Simulation summary

crystal & space group & case & method & result & expt. \\
\hline
Cu3Al4 & C2/m, #12 & - & PBE & cell length a 8.823 angstrom; unit cell dimension b 2.873 angstrom; unit-cell parameter c 7.864 angstrom; ρ 5.005 g cm⁻³; nearest-neighbor distance averaged over all atoms 2.596 angstrom; conventional unit-cell parameter β 96.42 ° & - \\
InGaAlN3 & P3m1, #156 & Ge-for-Ga substitution (Ge_Ga) (site 2 of 2), doped with 16.7% germanium & PBEsol & cell length a 3.263 angstrom; unit-cell parameter c 16.16 angstrom; avg. dopant–NN distance (4 neighbors) 1.906 angstrom; ΔV/V (per-atom volumes) 0.306 % & - \\
FeCo3Si4 & R3, #146 & - & PBEsol & cell length a 6.222 angstrom; unit-cell parameter c 7.600 angstrom; ρ 6.745 g cm⁻³; nearest-neighbor distance averaged over all atoms 2.286 angstrom; avg. distance from Fe to its 13 NNs 2.517 angstrom & - \\
PtHg4 & Im-3m & - & PBE & cell length a 6.372 angstrom & a = 6.18 Å \\